Crystal & Space group & Method & Result \\
\hline
C₁₈H₁₇BrN₂O₂ & P2₁, no. 4 & r2SCAN+rVV10 & nearest neighbours (H–O) 0.98 Å; nearest neighbours (H–N) 1.02 Å; nearest neighbours (C–H) 1.08 Å; nearest neighbours (C–O) 1.24 Å; nearest neighbours (C–N) 1.33 Å; nearest neighbours (C–C) 1.38 Å \\
Y₂Mn₅Co₁₂ & R3̄m, no. 166 & DFT-r2SCAN & nearest neighbours (Co–Co) 2.40 Å; nearest neighbours (Mn–Co) 2.42 Å; nearest neighbours (Mn–Mn) 2.48 Å; nearest neighbours (Y–Mn) 3.00 Å \\
TaRh₉Sn₂ & P4/mmm, no. 123 & DFT-r2SCAN & mean Bader basin volume (Ta) 11.9 Å³; mean Bader basin volume (Rh) 15.4 Å³; mean Bader basin volume (Sn) 14.2 Å³ \\
LiY₅Se₈ & F4̄3m, no. 216 & r2SCAN+rVV10 shifted to the HSE06 gap & refractive index at long wavelengths 2.36; electronic permittivity 5.59; refractive index at 589 nm 2.52; Abbe number 11; onset of direct absorption at 1 per μm 3.24 eV; theoretical onset above band gap 0.47 eV \\
C2H12F5N6Sb & C2/m & r2SCAN+rVV10 & electron mass (at 4° from c) 0.90 m_e; electron mass (along b) 1.1 m_e; electron mass (at 4° from the normal to the bc plane) 3.9 m_e \\
Ba₃FeSb₂O₆ & C2/m, no. 12 & r2SCAN+U & energy of formation -2.13 eV per atom \\
TaNiP & Pnma, no. 62 & DFT-r2SCAN & mean interband ε2 from 800 to 2500 nm 41 \\
Hf₄GaSi₃ & Pmm2, no. 25 & DFT-r2SCAN & energy of formation -0.80 eV per atom \\
BaPdO₃ & R3̄m, no. 166 & DFT-HSE06 & theoretical least direct gap 2.24 eV; theoretical band gap with spin-orbit coupling 1.97 eV \\
LaYTe₃ & Cmcm, no. 63 & r2SCAN+rVV10 & mean Bader basin volume (La) 23.6 Å³; mean Bader basin volume (Y) 16.2 Å³; mean Bader basin volume (Te) 42.8 Å³ \\
BaIr₂Sb₂ & P2₁/m, no. 11 & DFT-r2SCAN & plasma frequency 3.38 eV; rms Fermi velocity 4.51 ×10⁵ m/s; resistivity times mean free path 21.3 ×10⁻¹⁶ Ω m²; lowest plasma frequency 2.19 eV; highest plasma frequency 4.31 eV; resistivity times mean free path along best axis 13.6 ×10⁻¹⁶ Ω m² \\
Li₂PtH₆ & Fm3̄m, no. 225 & DFT-r2SCAN & r2SCAN gap without the coupling 3.34 eV \\